When the recoil ejection of GeF from the surface of fluorine-modified germanium (100) (starting surface: clean, p(2×2) asymmetric dimers, amount added: 1.6 atoms/nm²) (one run with GeF recoiling as a unit at an initial 5.713 eV along the outward normal, bound to the surface by 3 Ge–Ge bonds, its Ge starting 1.68 Å below the uppermost atom, 1.28 nm² supercell at 0 K) is calculated with r2SCAN molecular dynamics, the peak restoring force F_max on GeF is 3.21 eV/Å, the Δz of GeF at F_max is 0.97 Å, the polar angle of the GeF flight direction upon escape from the surface is 31 degrees, the translational kinetic energy of GeF parallel to the surface at the moment of escape is 0.14 eV, the rotational and vibrational kinetic energy of GeF on leaving the surface is 0.06 eV and the kinetic energy of the substrate when the GeF group clears the surface is 0.40 eV.
When Si substituting for Al adjacent to Ca substituting for Al in α-Al₂O₃ (R3̄c) (charge +2, spin 1, about C1 symmetry, nucleus: O with 4 Al at 1.88 to 2.15 Å and 1 O at 2.13 Å, 7.14 Å from the atom with the most spin) is calculated with HSE06 hybrid DFT, the smallest-magnitude principal value of the ¹⁷O hyperfine tensor is 11.0 MHz, the ¹⁷O principal hyperfine coupling constant (middle by magnitude) is 11.2 MHz, the ¹⁷O principal hyperfine coupling constant (largest in magnitude) is -110 MHz and the core-polarization contribution to the ¹⁷O isotropic hyperfine coupling constant is 33.9 MHz.
When La substituting for Hf adjacent to C substituting for O in monoclinic HfO₂ (P2₁/c) (charge +3, at a 3-fold site of O, C1 symmetry, local vibrational mode: the 3rd highest of 3) is calculated with RPBE at r2SCAN's lattice (remark: its lab check passed, but had no case like this; may lie within the host's longitudinal optical band), the harmonic vibrational frequency is 835 cm⁻¹.
We ran r2SCAN-D4//ωB97X-D3(BJ) on the protolysis of CpRh(C2H4)2 by CH₃CH₂OH in the gas phase, giving Rh(CH₃CH₂O)(C₂H₄)₂ and cyclopentadiene (remark: the same calculation in ωB97M-V missed its lab check on activation energies; the saddle lies below the separated products) and found that its enthalpy of the singlet transition state relative to the separated reactants at 298 K is 100.7 kJ mol⁻¹.
We ran ωB97M-V/C-PCM//B3LYP-D4 on the aqueous cleavage of the Si-C bond of Si(OH)3-CH3 (a cluster model of a low-k organosilicate) by F⁻ (1 further explicit water, etchant at 1 mol/L, associative path) (remark: this method missed its lab check; with so few waters the separated reactants lie too high, so the etchant seems too reactive) and found that its ΔG of the reactant complex vs. separated reactants (25 °C) is -13.5 kJ mol⁻¹, its first transition-state free energy referenced to the reactants at infinite separation (silicon–fluorine bond formation, 25 °C) is 18.6 kJ mol⁻¹, its Gibbs free energy of the intermediate (adduct) relative to the separated reactants at 25 °C is 10.1 kJ mol⁻¹, its G(TS2) − ΣG(isolated reactants) for Si–C breaking with 2 H transfers at 25 °C is 121.7 kJ mol⁻¹ and its ΔGPC relative to isolated reactants (T = 25 °C) is -92.5 kJ mol⁻¹.
We ran RPBE on rescaled r2SCAN geometries on C at an interstitial site in TaB₂ (P6/mmm) (p(CH₄) = p(H₂) = 1 bar, assuming no compound formation) (remark: not checked against measurements; the real crystal is probably full of vacancies, unlike this ideal one) and found that its base-10 logarithm of the solid solubility of carbon at 100 °C in atoms per matrix atom is -81.3, its base-10 logarithm of the solid solubility of carbon at 400 °C in atoms per matrix atom is -42.8 and its base-10 logarithm of the solid solubility of carbon at 800 °C in atoms per matrix atom is -24.6.
We ran r2SCAN meta-GGA on an O atom (bonded to 1 In and 3 Zn; 3.80 Å from the defect) at an O vacancy (charge 0; the missing O was bonded to 2 In and 1 Zn; nearest metals Zn at 1.2 Å, In at 1.9 Å, In at 2.1 Å, Zn at 3.2 Å and Zn at 3.4 Å) in amorphous In-Zn-O with In:Zn = 1:3 (remark: not checked against measurements; a learned potential made the glass; with the core hole its sign may differ) and found that its initial-state O 1s binding energy relative to the average for oxygen in the defect-free film is 0.04 eV and its initial-state ΔBE(O 1s) vs. the same atom without the defect is 0.10 eV.
We ran ωB97M-V/SMD//B3LYP-D4 on the second intermediate in the aqueous cleavage of the Si-N bond of Si(NHSiH3)2(NH2)-NH2 (a cluster model of silicon nitride) by H3PO4 (3 further explicit waters, etchant at 1 mol/L, associative path; at this point: adduct) and found that its Wiberg index of the scissile Si–N bond to the leaving group is 0.44, its net atomic charge of the silicon centre from intrinsic atomic orbitals is 1.73 e, its leaving N atom charge (IAO) is -0.76 e and its Si-O Wiberg bond order (new bond) is 0.65.
When Au-segregated Mo(001)/TiN(001) coincidence interface (solute on an Mo site 1.2 Å from the interface, one per 0.79 nm², 8:9 cell match, 45° rotation, TiN strain -0.7% and -0.7%) is calculated with r2SCAN meta-GGA (remark: not checked against measurements; an idealized interface, with no sites tried inside the TiN), the dopant or impurity segregation energy, bulk Mo substitutional site as zero (negative if trapped) is -1.12 eV.
We ran r2SCAN ΔSCF on HSE06 geometries on an O atom (bonded to 2 Si at 1.63 to 1.65 Å with an angle of 168°; 5.4 Å from the defect's centre; 0.5 Å into the amorphous Si4O5N2 from the interface) at an N vacancy (charge -1; 1.6 Å into the amorphous Si4O5N2 from the interface) in a stack of Si₄O₅N₂/Si(001) (remark: atoms' shifts narrowly missed their lab check; one small model of the interface) and found that its O 1s XPS peak shift toward higher binding energy from the average position inside the amorphous Si₄O₅N₂ before the defect is introduced is -1.16 eV.
We ran r2SCAN meta-GGA on an H atom (neighbours Zn at 1.62 Å (which has 3 O), In at 2.00 Å (5 O); nearest O at 2.62 and 2.86 Å) at an O vacancy holding one H (charge 0; as H on metal; the missing O was bonded to 2 In and 2 Zn; nearest metals Zn at 1.8 Å, In at 2.1 Å, Zn at 2.5 Å, In at 2.5 Å and Zn at 3.7 Å) in amorphous multicomponent oxide with In, Ga and Zn cations in a mole ratio of 3:1:1 (remark: a learned potential made the glass; it may ionize in a larger cell; this form is never the stable one in HSE06) and found that its s-projected atomic spin population (PAW sphere) is 0.006 electrons.
We ran RPBE ΔSCF on r2SCAN+rVV10 geometries on a Cl atom (bonded to 3 Co of the surface) of the adsorbed product of the step SiCl4 → SiCl3* + Cl* on clean Co(0001) surface (areal coverage of 1.19 per square nanometer) (remark: its lab check passed, but had no case like this; the product may have lower forms) and found that its Cl 2p3/2 binding energy (referenced to the Fermi level, calibrated to one measured line) is 198.65 eV.
We ran r2SCAN meta-GGA on F substituting for N adjacent to Be substituting for Ga in GaN (total spin moment of 1 μB in the 0 charge state and 0 μB in the -1 charge state) (remark: one charge is never the lowest (negative U); such barriers missed their lab check, and real ones can be far lower) and found that its classical barrier for electron capture at charge state 0 (configuration-coordinate diagram) is 0.15 eV, its Marcus-theory energy barrier to electron capture, initial charge 0 is 0.13 eV and its Marcus activation energy for hole capture by the defect in charge state -1 is 0.36 eV.
When CH₂OH* dissociation to CHOH* and H* on Mo/Si-terminated t-MoSi₂(110) is calculated with rev-vdW-DF2, the C-H separation at the saddle point for the dissociating bond is 1.79 Å, the imaginary frequency of the transition state (magnitude, rigid slab) is 573 cm⁻¹, the net atomic Bader charges summed over the adsorbate in the transition state is -0.38 e and the ZPE difference between transition state and initial state is -0.17 eV.
When the reaction NH3(g) + C2H5* → NH2* + C2H6(g) (exchange with a surface group; the molecule's H atom bonds to the surface group's C atom, and the rest of the molecule stays on the surface) at a surface Al atom on H-terminated AlN(0001) apart from the reaction site (0.75 ML H coverage, H on an adjacent Al, 1.00 nm² surface cell) is calculated with ωB97M-V//r2SCAN+rVV10 (remark: not checked against measurements), the adsorption energy before reaction (negative if bound) is -2.55 eV, the reaction energy from separated reactants to separated products is -1.32 eV, the energy of the adsorbed products relative to the separated reactants, before desorption is -2.04 eV and the desorption energy of the gas-phase product is 0.71 eV.
When an In atom (bonded to 5 O; 3.47 Å from the defect) at interstitial H (charge -1; as H on metal; nearest metals Zn at 1.6 Å, In at 2.0 Å, In at 3.3 Å, In at 3.3 Å and Zn at 3.4 Å) in amorphous multicomponent oxide with In, Ga and Zn cations in a mole ratio of 5:1:6 is calculated with r2SCAN meta-GGA (remark: such values missed their lab check, which had only other elements; a learned potential made the glass; usually not the lowest form at this charge), the ¹¹⁵In nuclear quadrupole coupling constant (C_Q) is 248 MHz and the quadrupolar asymmetry parameter ηQ is 0.53.